Calculations on TaW₂Mo₂ (I4/mmm) with DFT (r2SCAN) yield a total magnetic moment per atom of 0.00 μB per atom. With DFT (r2SCAN), we obtain for Y₅Ir₃ (P4/ncc) a total magnetic moment per atom of 0.00 μB per atom. With DFT (r2SCAN), we obtain for Cd₄B₆O₁₃ (I-43m) a total magnetic moment per atom of 0.00 μB per atom. With r2SCAN+rVV10, we obtain for MoTe7S4O27F (P1) (remark: the magnetic order is undecided) a total magnetic moment per atom of 0.07 μB per atom. Calculations on AgIrO₃ (F-43m) with DFT (r2SCAN) (remark: the magnetic order is undecided) yield a total magnetic moment per atom of 0.10 μB per atom. With DFT (LDA), we obtain for K2BaO2 (P-3m1) a total magnetic moment per atom of 0.00 μB per atom. Calculations on WO₃ (tungstic oxide) (P6) with DFT (r2SCAN) yield a total magnetic moment per atom of 0.00 μB per atom. Calculations on NaTaN₂ (I-42d) with DFT (r2SCAN) yield a total magnetic moment per atom of 0.00 μB per atom. With DFT (r2SCAN), we obtain for ordered Ta₀.₅Nb₀.₅Au (P4mm) (remark: the magnetic order is undecided) a total magnetic moment per atom of 0.00 μB per atom. Calculations on Y₂Bi₁₂PtRuO₂₄ (P1) with DFT (r2SCAN) (remark: the magnetic order is undecided) yield a total magnetic moment per atom of 0.00 μB per atom. Calculations on NiSnF₈ (P-1) with r2SCAN+rVV10 yield a total magnetic moment per atom of 0.00 μB per atom. With HSEsol, we obtain for Cs₁₆Ag₇Bi₈InBr₄₈ (R-3) a total magnetic moment per atom of 0.00 μB per atom. With DFT (r2SCAN), we obtain for Ba₁₆HfOsW₆O₄₀ (P1) a total magnetic moment per atom of 0.00 μB per atom. With hybrid DFT (HSE06), we obtain for NaMg₂Mo₂O₈(OH)·H₂O (Cm) a total magnetic moment per atom of 0.00 μB per atom. With optB86b-vdW, we obtain for Sn₂ClF₅ (P1) a total magnetic moment per atom of 0.00 μB per atom. With DFT (r2SCAN), we obtain for NaU₂Hf₄P₇ (C2/m) (remark: the magnetic order is undecided) a total magnetic moment per atom of 0.11 μB per atom.